## anatase-type TiO2 with 4 substitutional Sb and 1 vacancy, all on the Ti sublattice, per 16-formula-unit cell, space group P1, fully optimized lattice, most stable atomic arrangement found, axes referred to ideal anatase with a ≤ b
r2SCAN+rVV10 results
remark: not checked against measurements; includes local shifts around the defects
mean polar displacement of Ti along a: 0.009 Å
mean polar displacement of Ti along b: 0.007 Å
mean polar displacement of Ti along c: 0.000 Å
ionic polarization from formal charges: 1.4 μC/cm²